Q: What does DFT-PBEsol give for AlZnCuTi in Pmmm?
A: The density of electronic states g(E) within roughly 0.2 eV on either side of the Fermi level is 0.684 states/eV per atom and the ⟨v$_F$⟩ is 3.631 10⁵ m/s.

Q: What does DFT (r2SCAN) give for SiO$_2$ (silicon dioxide) in P2$_1$/c (+1.5% isotropic strain within the (100) plane)?
A: The E(ε) − E(0) is 0.550 meV atom⁻¹ and the mean in-plane stress (negative in compression) is 0.859 GPa.